Computed values

| Compound | Space group | System | Method | Result |
|---|---|---|---|---|
| Zr<sub>4</sub>GaC<sub>3</sub> | No. 194 | neutral Ga vacancy, Ga-rich | r2SCAN | formation energy 2.49 eV |
| Ba8Nb7WO28 | P1 | - | r2SCAN | volume 20.3 Å³ per atom |